First-principles data

LiSn3BiTe5, (11-20) film, about 9 Å thick (on the ordered crystal's own axes), with Ge for the outermost Sn by PBEsol => calculated electronic band gap 0.5 eV